First-principles data

| Formula | Space group | System | Theory | Remark | Result |
|---|---|---|---|---|---|
| D03 Fe$_3$Ga | Fm$\bar{3}$m, No. 225 | substitutional copper on the iron site (Cu$_{\mathrm{Fe}}$) (next to 8 Fe), 1 out of 24 | r²SCAN+rVV10 | doubtful | total spin moment per cell 58.32 μB |
| CaZnPH | R$\bar{3}$m, No. 166 | - | HSE06 | - | calculated direct band gap 3.050 eV |
| BaPbF$_6$ | R$\bar{3}$m, No. 166 | neutral vacant fluorine site (Va$_{\mathrm{F}}$), 24-atom supercell, referenced to the pure elements | r²SCAN+rVV10 | - | ΔE$_f$ 3.27 eV |
| Ti$_3$Mo$_{13}$ | Amm2, No. 38 | substitutional vanadium on the molybdenum site (site 6 of 7), 1 out of 26 | PBEsol | - | DOS within ~0.4 eV of E$_F$ 0.639 states/eV per atom |
| ζ-Cu$_{10}$Sn$_3$ | P6$_3$/m, No. 176 | substitutional antimony on the tin site (Sb$_{\mathrm{Sn}}$), 1 out of 6 | PBEsol | - | DOS within ~0.4 eV of E$_F$ 0.243 states/eV per atom |
| ScInZnSe3 | P21/m | - | WC | - | calculated direct band gap 1.280 eV |
| CsRbHOCl(0 1 0) surface | Cm, No. 8 | 6.5 Å thick film | HSEsol | - | ionization potential 5.46 eV |
| Hf$_2$ZrSnS$_8$ | C2/m, No. 12 | two-dimensional structure, 3 layers thick | rVV10 | - | cleavage energy 0.39 J m-2 |
| ScV$_3$B$_8$ | P6/mmm, No. 191 | neutral vacant boron site (Va$_{\mathrm{B}}$) (site 2 of 2), calculated in a cell of 48 atoms | vdW-DF3-opt1 | - | DOS within ~0.4 eV of E$_F$ 0.297 states/eV per atom |
| ZrTi$_2$Fe$_3$ | P4/mmm, No. 123 | - | BEEF-vdW | doubtful: it includes the strain energy of another functional's geometry | enthalpy of formation -0.29 eV per atom |
| L12 Ni$_3$Sn | - | substitutional copper on the nickel site (Cu$_{\mathrm{Ni}}$), 1 out of 24 | PBEsol | - | a 3.682 angstrom; avg. dopant–NN distance (12 neighbors) 2.613 angstrom; per-atom volume change ΔV/V$_0$ 0.326 % |
| HfSn$_3$S$_4$Se$_4$ | Cm, No. 8 | - | MACE-MPA-0+D3(BJ) (machine-learned potential) | - | G$_{VRH}$ 20.47 GPa; modulus of elasticity (Hill average) 51.59 GPa; ν$_{VRH}$ 0.260 |
| Rh$_4$Ni | I4/mmm, No. 139 | neutral vacant rhodium site (Va$_{\mathrm{Rh}}$) (next to 4 Ni and 8 Rh), rhodium-rich, 25 atoms/cell | PBEsol | - | ΔE$_f$ 1.90 eV |
| La$_3$Pt$_4$Cd$_4$ | Immm, No. 71 | - | PBEsol | - | mean atomic volume 22.4 Å³ per atom |
| Hf3Zr2N4 | C2/m | C substituting for N (next to 5 Hf and 1 Zr), 8.33% C | r²SCAN | - | a 10.68 angstrom; cell length b 3.211 angstrom; c-axis length 7.932 angstrom; avg. dopant–NN distance (6 neighbors) 2.271 angstrom; per-atom volume change ΔV/V$_0$ 0.577 % |
| Sc4ZrZn | P4/mmm | - | PBEsol | without LO-TO splitting | highest optical phonon frequency at Γ 192 cm⁻¹ |
| CuIn$_3$ | P2$_1$/m, No. 11 | - | PBEsol | - | DOS within ~0.2 eV of E$_F$ 0.377 states/eV per atom |
| TaMo2Se4S2 | Cm | - | r²SCAN+D3(BJ) | - | calculated energy gap 0.00 eV |
| AgBSe$_2$ | I$\bar{4}$2d, No. 122 | - | PBEsol | - | mean atomic volume 18.6 Å³ per atom |
| Ga$_5$Al$_2$N$_5$AsP | Cm, No. 8 | - | PET-MAD-S 1.6 (machine-learned potential) | - | compression modulus 144 GPa |
| Sr$_2$H$_2$BrI | P4mm, No. 99 | substitutional selenium on the iodine site (Se$_{\mathrm{I}}$), 1 out of 8 | MGGAC | doubtful: differences from other cells or methods may come from unequal k-meshes, smearings or other settings | largest local spin magnetic moment μ$_{spin}$ 0.465 μB |
| Pt$_2$PdSn$_6$(10$\bar{1}$0) surface | P$\bar{3}$m1, No. 164 | 11.8 Å thick film | HSE06 | - | workfunction 4.46 eV |
| ordered In$_{0.2}$Ga$_{0.8}$N | Cm, No. 8 | neutral vacant gallium site (Va$_{\mathrm{Ga}}$) (site 3 of 4), 30-atom supercell, referenced to the pure elements | PBEsol | - | ΔE$_f$ 7.46 eV |
| Pb$_2$SnSe$_3$(1 0 0) surface | Cmmm, No. 65 | 9.1 Å thick film | r²SCAN | - | ionization potential 4.20 eV |
| IrCo$_5$Al$_2$ | Amm2, No. 38 | - | PBEsol | - | DOS within ~0.4 eV of E$_F$ 1.283 states/eV per atom; spin polarization near the Fermi level -59.18 %; largest local spin magnetic moment μ$_{spin}$ 1.420 μB |
| Pb3Zn2S5 | C2/m | - | PBEsol | - | calculated energy gap 0.38 eV |
| TlSe-type In$_{0.5}$Ga$_{0.5}$Te | - | - | LAK | - | calculated widest gap in the density of states around E$_F$ 0.200 eV; calculated E$_{LUMO}$ − E$_{HOMO}$ 0.200 eV |
| Ga8Te3Se5 | - | As substituting for Se (site 1 of 5) in a sheet, 6.67% As | r²SCAN | doubtful | conduction band minimum below the vacuum level 5.36 eV |
| K2W2O7 | P21/c | (010) surface, 20.6 Å film | HSE12s | - | calculated direct band gap 4.568 eV |
| MgHN | Ama2, No. 40 | - | evGW0@r²SCAN | - | calculated widest gap in the density of states around E$_F$ 4.722 eV; calculated E$_{LUMO}$ − E$_{HOMO}$ 4.722 eV |
| Zr5AlSb3 | P63/mcm | neutral Al vacancy, 36-atom cell, from the pure elements | PBEsol | - | ΔE$_f$ 1.31 eV |
| CuBi$_4$Te$_7$ | P$\bar{3}$m1, No. 164 | substitutional titanium on the bismuth site (Ti$_{\mathrm{Bi}}$) (site 2 of 2), 1 out of 12 | TM | - | DOS within ~0.4 eV of E$_F$ 0.517 states/eV per atom |